DFT results

* BaMnSb2O8 in C2/m, #12, spin spiral, turn angle 120°: DFT-LDA largest single-site spin moment (m_max) 2.538 Bohr magnetons, E − E(FM start) -20.07 meV per Mn atom